[r2SCAN+rVV10] melt-quenched amorphous Si38C56H6 (at.%, ρ = 2.234 g/cm³) (remark: a learned potential made the glass): Young's modulus of elasticity = 177 GPa, mean bond distance = 1.844 Å, formation energy = 0.372 eV per atom, calculated pressure = -4.9 GPa
[r2SCAN+rVV10] amorphous Hf50Mg28Zr22 oxide (remark: a learned potential made the glass): density (d) = 7.203 g/cm^3, Young's modulus of elasticity = 140 GPa, avg. CN of cations = 5.98, mean bond distance = 2.091 Å, formation energy = -3.53 eV per atom